DFT results

Calculations on C2 Hf3 N1 (space group Immm) with DFT (PBEsol) yield an E_form of -1.41 eV per atom. With DFT (PBE), we obtain for Cs2 Ge1 I6 Pb1 (space group Pmc21) an E_form of -1.11 eV per atom. With DFT (PBE), we obtain for Nb2 O8 Sc1 Y1 (space group P2) (remark: doubtful: it includes the strain energy of another functional's geometry) an E_form of -3.01 eV per atom. Calculations on Bi2 Cs1 F8 Rb1 (space group P2/m) with DFT (PBEsol) yield an E_form of -2.56 eV per atom. Calculations on As1 Ga6 P5 (space group C2) with DFT (PBEsol) (remark: doubtful: it includes the strain energy of another functional's geometry) yield an E_form of -0.37 eV per atom. With DFT (PBEsol), we obtain for HfO2 (space group P42/nmc) (remark: doubtful: it includes the strain energy of another functional's geometry) an E_form of -3.52 eV per atom. Experiment gives HfO2 (monoclinic, P21/c) a formation enthalpy of -1113 kJ/mol, or -3.845 eV/atom (298 K). Calculations on Sb2Ga2Se4TeS (space group Pm) with DFT (PBE) (remark: doubtful: it includes the strain energy of another functional's geometry) yield an E_form of -0.32 eV per atom. Calculations on Cr2 Ge1 Si1 Te6 (space group R3) with r2SCAN+rVV10 (remark: doubtful: it includes the strain energy of another functional's geometry) yield an E_form of -0.30 eV per atom.